SiO2 on Si(001) (model 4), O dangling bond (backed by one Si) (charge -1; 3.1 Å into the amorphous SiO2 from the interface; nearest its centre are O at 0.0 Å, Si at 1.6 Å and Si at 1.8 Å) in a stack; PBEsol on HSE06 geometries (remark: atoms' shifts narrowly missed their lab check; one small model of the interface); initial-state shift in the 1s binding energy of one oxygen atom caused by the defect centered 0.0 Å away -1.75 eV; initial-state shift in the 2p binding energy of one silicon atom caused by the defect centered 1.6 Å away -0.74 eV; initial-state shift in the 2p binding energy of one silicon atom caused by the defect centered 1.8 Å away -0.85 eV; initial-state shift in the 1s binding energy of one oxygen atom caused by the defect centered 2.4 Å away -1.56 eV; initial-state shift in the 1s binding energy of one oxygen atom caused by the defect centered 2.5 Å away -1.44 eV; defect-induced O 1s XPS binding energy shift in the initial-state approximation for the one atom of the lower-valued of 2 types located 2.6 Å from the center of the defect -1.34 eV